Calculated properties

## Ag3Pt (C2/m)
PET-MAD-S 1.6 (machine-learned potential) results
lowest Γ-point phonon frequency excluding acoustic modes (imaginary reported as negative): 65.62 cm⁻¹

## HgTe5Zn4 (R3m)
Stillinger-Weber (force field) results
lowest Γ-point phonon frequency excluding acoustic modes (imaginary reported as negative): 27.18 cm⁻¹

## AlCuSSe (Cc)
PET-OMat-S (machine-learned potential) results
lowest Γ-point phonon frequency excluding acoustic modes (imaginary reported as negative): 65.80 cm⁻¹

## FeGeY (I4/mmm)
SevenNet-l3i5 (machine-learned potential) results
lowest Γ-point phonon frequency excluding acoustic modes (imaginary reported as negative): 108.9 cm⁻¹

## CoScSi2Zr (C2/m)
PBEsol results
lowest Γ-point phonon frequency excluding acoustic modes (imaginary reported as negative): 131.3 cm⁻¹

## GeSbY2 (Cmcm)
PET-OMAD-S (machine-learned potential) results
lowest Γ-point phonon frequency excluding acoustic modes (imaginary reported as negative): 46.02 cm⁻¹

## Cu2MgSe4Si (I-42m)
PBEsol results
lowest Γ-point phonon frequency excluding acoustic modes (imaginary reported as negative): 52.87 cm⁻¹

## Zr5FeZn4 (P4/mmm)
PBEsol results
lowest Γ-point phonon frequency excluding acoustic modes (imaginary reported as negative): 40.43 cm⁻¹

## Ni7W6 (R-3m)
PBEsol results
lowest Γ-point phonon frequency excluding acoustic modes (imaginary reported as negative): 81.54 cm⁻¹

## CaYPd4Al2 (P-6m2)
SevenNet-0 (machine-learned potential) results
lowest Γ-point phonon frequency excluding acoustic modes (imaginary reported as negative): 59.34 cm⁻¹

## Cu3Mg2P (P63/mmc)
PET-OMat-S (machine-learned potential) results
lowest Γ-point phonon frequency excluding acoustic modes (imaginary reported as negative): 85.05 cm⁻¹

## Cd5S2Se4Zn (P31m)
Stillinger-Weber (force field) results
lowest Γ-point phonon frequency excluding acoustic modes (imaginary reported as negative): 80.73 cm⁻¹

## Ag2CaF8Ge (Cmmm)
PBEsol results
lowest Γ-point phonon frequency excluding acoustic modes (imaginary reported as negative): 13.11 cm⁻¹

## perovskite O3RuY
PBEsol results
lowest Γ-point phonon frequency excluding acoustic modes (imaginary reported as negative): 80.18 cm⁻¹

## Ti4GaAlN2 (P-6m2)
PET-OMAD-S (machine-learned potential) results
lowest Γ-point phonon frequency excluding acoustic modes (imaginary reported as negative): 98.24 cm⁻¹

## Mg2P4SiSn (I-4)
PBEsol results
lowest Γ-point phonon frequency excluding acoustic modes (imaginary reported as negative): 96.43 cm⁻¹